Computed values

crystal	system	method	remark	result
clean (010)-oriented NiSi surface (Pnma convention, b shorter than a and c)	Ti atom (bonded to 4 O, and to Si of the surface) of intact adsorbed Ti(OiPr)4, adsorbed at an areal density of 0.44/nm²	r2SCAN+rVV10	the thin slab distorts; the surface is metastable, as it has a lower form; partly dissociated, with a bond stretched by over 18%	d_min(Ti–O) 1.76 angstrom; distance from Ti to its farthest bonded O neighbor 2.19 angstrom; bond length between adsorbate Ti and surface Si 2.63 angstrom; height relative to the topmost heavy atom of the surface before adsorption 1.9 angstrom
bare anatase TiO2(101)	surface Ti atom (bonded to 5 O, and to F of the adsorbate; 0.4 Å below the adsorbate-free surface's top heavy atom; one of 2 alike) beside reacted XeF2 (split into Xe (with no bond to the surface) and 2 × F (on Ti)), coverage 0.86 per nm²	r2SCAN+rVV10	other products may be lower	d_min(Ti–O) 1.81 angstrom; distance from Ti to its farthest bonded O neighbor 2.15 angstrom; Ti–F bond length to the adsorbate 1.77 angstrom